Computed values

* Cu2FeGaSe4 (copper iron gallium selenide) in No. 121: r2SCAN density of states within about 0.2 eV of the Fermi level 0.362 states/eV per atom, spin polarisation near the Fermi level -7.24 %, largest spin moment on one atom 3.394 μB
* intermetallic Sr5Pt4 in No. 12: MGGAC density of states within about 0.2 eV of the Fermi level 0.359 states/eV per atom